Simulation summary

Within r2SCAN, W solute at the Σ5(210)[001] STGB in fcc Rh (segregation site: most compressed Rh, boundary area per solute atom = 0.81 nm²) (remark: this method missed its lab check) is found to have a segregation energy from a substitutional site in bulk Rh (negative if bound) of -0.07 eV.